Simulation summary

r²SCAN+rVV10 run on PbSe3 (P21/m), (001) surface, ending in Se over Pb, from the bulk band edges finished: IP = 4.84 eV
HSE06 hybrid DFT run on Ba2YNbO6 (Fm-3m), (110) surface, ending in 2 O over Ba2YNbO2, from the bulk band edges finished: IP = 6.57 eV
HSE06 hybrid DFT run on SrMnO3 (C2221), (001) surface, ending in SrO over O and Mn, from the bulk band edges finished: IP = 5.35 eV
HSE06 hybrid DFT run on (0001) h-BN surface (P63/mmc), terminated by BN over BN, from the bulk band edges finished: IP = 6.61 eV
r²SCAN+rVV10 run on (31-2) AsSe2 surface (C2/m), terminated by Se over Se and Se, from the bulk band edges finished: IP = 4.95 eV
r2SCAN meta-GGA run on strontium fluorapatite (Sr5(PO4)3F), (10-11) facet, terminated by a half layer of O over Sr, a half layer of O and O, from the bulk band edges finished: IP = 5.92 eV
HSE06 hybrid DFT run on (100) CuCo4GaS8 surface (F-43m), terminated by a half layer of Cu over 2 S, from the bulk band edges finished: IP = 5.89 eV
HSE06 hybrid DFT run on (100) Zn4P6N12Se surface (I-43m), terminated by a half layer of P over 2 Zn, from the bulk band edges finished: IP = 7.24 eV